DFT results

Pd5 Sc4 Y1 (No. 123) by PBEsol → frequency of the lowest Γ-point optical mode (negative values denote imaginary frequencies) 44.64 1/cm
FePt2Pd2Ni3 (P2/m) by MACE-MPA-0 (machine-learned potential) → shear modulus (VRH average) 81.84 GPa, isotropic Young's modulus in the Voigt–Reuss–Hill (VRH) scheme 215.9 GPa, Poisson's ratio from the Hill-averaged bulk and shear moduli 0.319, longitudinal sound speed in the polycrystalline material 4.930 km/s, isotropic aggregate V_S 2.541 km/s, Debye temperature derived from elastic moduli 354.2 K
As5 Ga8 Sb3 (No. 81), neutral Sb-on-As antisite (Sb_As) (site 1 of 4), 32-atom cell by MGGAC → computed largest eigenvalue gap in the neighborhood of the Fermi level 1.252 eV, computed electronic gap between occupied and empty levels 1.252 eV
Ir2 Rh1 (10-11) surface (No. 164), 11.0 Å film by optB88-vdW (remark: doubtful: it includes the strain energy of another functional's geometry) → specific surface energy 3.06 J/m2
C1 Li1 N1 S1 (010) surface (No. 62), 3.6 Å film by PBEsol+D3(BJ) → electron affinity χ 1.37 eV
Pd3Zn2O8 (C2/m), (110) surface, 10.0 Å film by HSE06 → computed band gap 1.66 eV
Rb2CaSn2Se4 (C2/m) by HSE06 → computed band gap 1.20 eV
Pb8 S3 Se3 Te2 (No. 6), neutral Se vacancy (V_Se) (site 1 of 3), 32-atom cell by r2SCAN+rVV10 → computed electronic gap between occupied and empty levels 0.141 eV
Cu2Si (P-62m), (10-10) surface, 9.9 Å film by PBEsol → electron work function 4.80 eV
TiVZn4 (P4/mmm), (110) surface, 7.7 Å film by r2SCAN (remark: doubtful) → specific surface energy 1.44 J/m2
Ni7 Pt5 (No. 12), Cu atom occupying a Ni lattice site (Cu_Ni) (site 2 of 3), 1 in 21 by HSEsol → electronic density of states near the Fermi level (within about 0.4 eV) 0.303 states/eV per atom, spin polarization near the Fermi level -24.90 %, net μ_spin per cell 24.36 μ_B, maximum spin magnetic moment on a single atom 1.196 μ_B
La2 Sc1 Y1 (11-20) surface (No. 160), 5.3 Å film by r2SCAN → specific surface energy 0.95 J/m2
Cu2SnCl6 (R-3), sheet, 2 layers by vdW-DF-cx → electron affinity χ 5.48 eV
Ba1 S3 Sc2 (11-20) surface (No. 164), 9.5 Å film by PBEsol → specific surface energy 0.86 J/m2
La3Al4Ge2 (C2/m) by HSE06 → electronic density of states near the Fermi level (within about 0.2 eV) 0.286 states/eV per atom
Hf1 S4 Sn1 (No. 156), La atom occupying a Hf lattice site (La_Hf) (site 1 of 2), 1 in 6 by rVV10 → ΔE_sub 0.48 eV
Ge1 Hf3 Si2 Ti3 (10-10) surface (No. 189), 18.1 Å film by HSE06 (remark: doubtful: it includes the strain energy of another functional's geometry) → specific surface energy 2.62 J/m2
Ir2 La1 Sc1 Ti1 (No. 119), Hf atom occupying a Sc lattice site (Hf_Sc), 1 in 5 by PBEsol → ΔE_sub -0.03 eV
In2 Ni2 Sr1, (001)-oriented slab, about 10 Å thick (on the ordered crystal's own axes), with Tl for the outermost In by BLYP → electron work function 3.73 eV
Cd2HgZn2Se5 (R3m), (11-20) surface, 8.3 Å film by HSE06 → ⟨d_NN⟩ 2.512 angstrom, z_max − z_min of the slab's atomic positions 7.115 angstrom, shortest interatomic distance d_min 2.397 angstrom
B1 Ir2 Zn2 (100) surface (No. 127), 5.7 Å film by HSE06 → computed band gap 0.00 eV
HfNbSnS6 (P312), sheet, 2 layers by rev-vdW-DF2 → electron work function 6.00 eV
Au1 La2 (001) surface (No. 62), 9.4 Å film by PBEsol → computed band gap 0.00 eV
K4 Pt2 Se3 Te1 (No. 8) by HSE06 → computed band gap 1.86 eV